At the DFT (r2SCAN) level, MgSnS$_{3}$ (P1, No. 1) shows a formation energy of -0.83 eV per atom. According to DFT-PBE, WTeO6 (R-3) has a formation energy of -1.28 eV per atom. At the DFT-PBEsol level, BaHfCr2O7 (Imma) shows a formation energy of -2.45 eV per atom. At the rVV10 level, ordered Nb$_{0.5}$Ta$_{0.5}$ (Pm-3m, No. 221) shows a formation energy of 0.00 eV per atom.